clean Si(001)-2×1, band of the O-H stretch of OH bonded to Si (one mode per cell) at the reacting site after the step H2O(g) → OH* + H* (at the two atoms of one dimer (bare Si and bare Ge)), 2.4 nm² cell
functional: r2SCAN+rVV10
remark: the product may have lower forms
mean length of the stretching bonds: 0.962 Å
Cartesian force constant between the bond's two atoms (along the bond): 49.5 eV/Å²